DFT results

HSEsol gives HfZrTi2O8 (space group Pmmm, No. 47) a calculated band gap of 3.29 eV.
PW91 predicts that Sr3PbF8 (space group Cmmm) has a calculated band gap of 5.18 eV.
PBE gives HfTiIr2Si4 (space group Pm, No. 6) a calculated band gap of 0.00 eV.
WC gives SiO2 (space group Ima2, No. 46) ((001) plane strained biaxially by -0.8%) a calculated band gap of 5.81 eV. In experiments on unstrained SiO2 (phase not stated), the band gap is 9.0 eV (indirect).
r2SCAN predicts that BaSrTi2O6 (space group Pmm2, No. 25) (pressure: 3 GPa) has a calculated band gap of 2.27 eV. Experiment gives Ba0.5Sr0.5TiO3 (alloy, Pm-3m) an optical gap of 3.96 eV (film).
LDA gives LaGeAs (space group I-4m2, No. 119) a calculated band gap of 0.00 eV.
HSEsol gives Al4P2AsSb (space group Cm, No. 8) a calculated band gap of 1.46 eV.
PBEsol gives a 2D sheet of VSe2 (-1% uniaxial strain along the shortest lattice vector) (remark: not the ground state) a calculated band gap of 0.00 eV.